Calculated properties

DD-PBE0 on HSE06 geometries predicts that Sc on Mg's site next to a vacancy of Mg in MgO in Fm-3m (charge +1, spin 1, about C2v symmetry, nucleus: Mg with 6 O at 2.06 to 2.12 Å, 2.12 Å from the atom with the most spin) (remark: HSE06, which gave the structure, may spread the hole too far) has a quadrupole coupling eQVzz/h of ²⁵Mg of -2.94 MHz and a net spin on the atom (in its Voronoi cell) of -0.009 electrons.